{"compound": "aqueous acid attack by H₃O⁺ on cluster-modeled low-k organosilicate (Si(CH₃)₃-OSiH₃) with hydrolytic Si-O bond rupture", "system": "direct reaction in 1 M etchant without forming an adduct, 3 extra explicit solvent waters", "method": "ωB97M-V/SMD//B3LYP-D4", "remark": "this method missed its lab check; probably too high, as the hydronium must stay beside the bond", "ΔE‡_elec(gas) contribution to ΔG‡ (25 °C) [kJ mol⁻¹]": 22.6, "continuum solvation correction ΔΔG_solv to the free-energy barrier at 25 °C [kJ mol⁻¹]": 16.9, "zero-point vibrational energy (ZPVE) contribution to the Gibbs energy of activation at 25 °C [kJ mol⁻¹]": 5.6, "thermal enthalpy term in the activation free energy at 25 °C [kJ mol⁻¹]": 1.5, "−TΔS‡ at 25 °C [kJ mol⁻¹]": 46.8}
{"compound": "isolated Sc⁰–Rb⁰ atom pair", "system": "lowest electronic state found, positive when Rb carries the partial positive charge", "method": "scalar-relativistic r2SCAN", "μ(R = 2 Å) [D]": 3.17, "μ(R = 2.2 Å) [D]": 4.25, "μ(R = 2.4 Å) [D]": 5.07, "μ(R = 2.6 Å) [D]": 5.59, "μ(R = 2.8 Å) [D]": 5.98, "μ(R = 3 Å) [D]": 6.34}
{"compound": "otherwise H-terminated Si(001)-(2×1)", "system": "reaction BH2* + H* → BH* + H2(g) (elimination from an adsorbed fragment; the group's H leaves with the other site's H) at the two atoms of one dimer (Ge-BH2 and Ge-H), 2.36 nm² supercell", "method": "r2SCAN+rVV10", "remark": "not checked against measurements; other bonds change too; the surface rearranged as it relaxed", "energy barrier measured from the start of the path [eV]": 1.57, "activation energy of the reverse reaction starting from the adsorbed products [eV]": 0.15}
{"compound": "isolated Cu⁰–Rh⁰ atom pair", "system": "lowest electronic state found, classical scattering, repulsive part of the potential, vs. center-of-mass energy", "method": "scalar-relativistic PBE0", "remark": "not checked against measurements", "elastic momentum-transfer cross section Qm at 100 eV [Å²]": 3.97, "elastic momentum-transfer cross section Qm at 300 eV [Å²]": 2.52, "elastic momentum-transfer cross section Qm at 1000 eV [Å²]": 1.41, "elastic momentum-transfer cross section Qm at 3000 eV [Å²]": 0.772}
{"compound": "gas-phase dissociative ionization e⁻ + BH2(NHMe) → BH2 + NHMe⁺ (rearranged) + 2 e⁻", "method": "B2GP-PLYP-D3(BJ)//ωB97X-D3(BJ)", "remark": "not checked against measurements", "thermodynamic threshold energy at 0 K [eV]": 11.75}
{"compound": "isolated Al⁰–Zn⁰ atom pair", "system": "collision: head-on, energy: CM frame, electronic state: lowest found", "method": "scalar-relativistic LDA", "remark": "not checked against measurements", "minimum interatomic separation R_min in a collision at 1 eV [Å]": 1.897, "minimum interatomic separation R_min in a collision at 3 eV [Å]": 1.721, "minimum interatomic separation R_min in a collision at 10 eV [Å]": 1.447, "minimum interatomic separation R_min in a collision at 30 eV [Å]": 1.157, "minimum interatomic separation R_min in a collision at 100 eV [Å]": 0.887, "minimum interatomic separation R_min in a collision at 300 eV [Å]": 0.677}
{"compound": "aluminum oxide (Al₂O₃)", "space_group": "R-3c, no. 167", "system": "corundum structure, equibiaxial tensile strain in the (0001) plane, out-of-plane stress relaxed", "method": "PBEsol", "remark": "not checked against measurements; in r2SCAN an instability sets in before the peak", "biaxial σ_ideal (true stress, first peak) [GPa]": 51.7, "in-plane equibiaxial strain ΔL/L0 at the stress peak [%]": 18}
{"compound": "α-Ge", "system": "divacancy (V(Ge)–V(Ge)), at the measured lattice, charge -3, spin 1/2, about C1 symmetry, nucleus: Ge with 3 Ge at 2.49 to 2.53 Å, 4.29 Å from the atom with the most spin", "method": "PBEsol on HSE06 geometries", "remark": "probably depends on the cell's size; sensitive to the k-mesh", "net spin within the atom's Voronoi cell [electrons]": 0.011}
{"compound": "Hf₀.₅Zr₀.₅O₂ with the monoclinic P21/c structure, Cd acceptors on 3.12% of the cation sublattice, O-site vacancies (1.56%) providing charge compensation", "system": "no applied stress, one SQS realization with cell contents Zr₁₆Hf₁₅CdO₆₃", "method": "HSE06", "remark": "not checked against measurements", "ε∞ (mean)": 4.36}
{"compound": "monoclinic (P21/c) HfO2 with La on 3.12% of the cation sites and Ta on 3.12% of the cation sites", "system": "stress-free, one quasi-random Hf30LaTaO64 cell", "method": "PBEsol", "remark": "not checked against measurements", "smallest pseudocubic lattice constant [Å]": 5.114, "length of the middle pseudocubic axis [Å]": 5.191, "largest pseudocubic lattice parameter [Å]": 5.278}
{"compound": "gas-phase ion-pair formation e⁻ + AsH2(iPr) → AsH(iPr)⁺ (rearranged) + H⁻ + e⁻", "method": "CCSD(T)//ωB97X-D3(BJ)", "remark": "not checked against measurements", "thermodynamic threshold energy at 0 K [eV]": 10.21}
{"compound": "Rh", "space_group": "Fm-3m, no. 225", "system": "stretched along [111], otherwise unconstrained", "method": "r2SCAN", "remark": "run without spin, though a magnetic state lies lower at the highest stress; past the first instability in r2SCAN", "elastic strain energy per atom under a tensile strain of 10% [meV/atom]": 156.4, "elastic strain energy per atom under a tensile strain of 12.5% [meV/atom]": 226.6, "elastic strain energy per atom under a tensile strain of 15% [meV/atom]": 302.3, "elastic strain energy per atom under a tensile strain of 17.5% [meV/atom]": 381.2, "elastic strain energy per atom under a tensile strain of 20% [meV/atom]": 461.5, "elastic strain energy per atom under a tensile strain of 22.5% [meV/atom]": 541.9}